Simulation summary

transition-state theory on optB88-vdW//r2SCAN+rVV10 run on bare W(110), H2 adsorbed on a full inhibitor layer of ethanethiol (bound by EtSH → C2H5S* + ½ H2; 6.1 per nm²), 1.48 nm² cell (remark: r2SCAN+rVV10 missed its lab check on layers' densities and losses) finished: log10 of the rate constant for non-dissociative desorption in s⁻¹ at 150 °C = 11.3, log10 of the rate constant for non-dissociative desorption in s⁻¹ at 250 °C = 11.2, log10 of the rate constant for non-dissociative desorption in s⁻¹ at 350 °C = 11.2, log10 of the rate constant for non-dissociative desorption in s⁻¹ at 450 °C = 11.1
optB88-vdW//r2SCAN+rVV10 run on clean TiN (100) facet, WCl5 adsorbed on a full inhibitor layer of bis(dimethylamino)dimethylsilane (bound by SiMe2(NMe2)2 → SiC4H12N* + C2H6N*; 1.1 per nm²), slab cell with a surface area of 1.78 nm² (remark: not checked against measurements) finished: non-dissociative adsorption energy (negative if bound) = -2.94 eV
r2SCAN+rVV10 run on amorphous SiO2 with 4.1 OH per nm², reaction [C7H5O2]* + HfCl4 → Cl* + [C7H5O2]HfCl3 at a full inhibitor layer of benzoic acid (bound by PhCOOH + OH* → C7H5O2* + H2O; 3.4 per nm²), 1.45 nm² cell (remark: an unconfirmed saddle; one patch of a glass that a learned potential made; the slab has a lower form) finished: transition-state Hf–O distance (reacting atoms) = 3.65 Å, transition-state Cl–Si distance (reacting atoms) = 2.44 Å, transition-state Hf–Cl distance (reacting atoms) = 2.56 Å, transition-state O–Si distance (reacting atoms) = 1.87 Å
transition-state theory on r2SCAN+rVV10 run on bare (111) face of copper, reaction [C2H3O2]* + HfCpCl3 → Cl* + [C2H3O2]Hf(C5H5)Cl2* (HfCpCl3 = trichloro(cyclopentadienyl)hafnium) at a full inhibitor layer of acetic acid (bound by AcOH → C2H3O2* + ½ H2; 6.7 per nm²), 1.48 nm² slab cell, gas phase at 10 Pa (remark: not checked against measurements; the product can fall back, so it assumes a further step that takes 1 s; with estimated vibrations) finished: base-10 logarithm of the per-site net rate in s⁻¹ at 150 °C, assuming no competing reactions = -4.7, base-10 logarithm of the per-site net rate in s⁻¹ at 250 °C, assuming no competing reactions = -4.4, base-10 logarithm of the per-site net rate in s⁻¹ at 350 °C, assuming no competing reactions = -5.7
transition-state theory on r2SCAN+rVV10 run on bare Ru(0001), reaction [C5H7O2]* + Ru(cymene)(chd) → [C5H7O2]Ru(cymene)* + chd (Ru(cymene)(chd) = (1,3-cyclohexadiene)(p-cymene)ruthenium) at a full inhibitor layer of acetylacetone (enol) (bound by Hacac → C5H7O2* + ½ H2; 2.5 per nm²), less one molecule per cell,, 1.57 nm² cell, gas at 10 Pa (remark: not checked against measurements; a spectator ligand has slipped on or left its metal; from a constrained structure, not a true saddle; other bonds change too; the true top may be higher; with estimated vibrations) finished: base-10 logarithm of the per-site net rate in s⁻¹ at 150 °C, assuming no competing reactions = -2.3, base-10 logarithm of the per-site net rate in s⁻¹ at 250 °C, assuming no competing reactions = -2.4
transition-state theory on HSE06-D3(BJ)//r2SCAN+rVV10 run on amorphous HfO2 surface with an OH density of 6.7 nm⁻², reaction Hf(NO3)4 → Hf(NO3)3* + NO3* at a full inhibitor layer of aniline (bound by aniline + OH* → C6H6N* + H2O; 4.2 per nm²), less one molecule per cell,, 1.19 nm² slab cell, gas phase at 10 Pa (remark: not checked against measurements; from a constrained structure, not a true saddle; one patch of a glass that a learned potential made; the product can fall back, so it assumes a further step that takes 1 s; with estimated vibrations) finished: base-10 logarithm of the per-site net rate in s⁻¹ at 150 °C, assuming no competing reactions = -12.7, base-10 logarithm of the per-site net rate in s⁻¹ at 250 °C, assuming no competing reactions = -13.3, base-10 logarithm of the per-site net rate in s⁻¹ at 350 °C, assuming no competing reactions = -13.7